ordered Sn0.5Si0.5Sb0.25P0.25As0.5 in C2, No. 5; PET-OMAD-S (machine-learned potential); heat of formation 0.1 eV/atom
BaCuZn2 in R3m, No. 160; MS1; heat of formation -0.2 eV/atom
Hf2W7 in P-3m1, No. 164; optPBE-vdW; heat of formation 0.0 eV/atom
Cu4SnSb in P4mm, No. 99; HSE06; heat of formation 0.0 eV/atom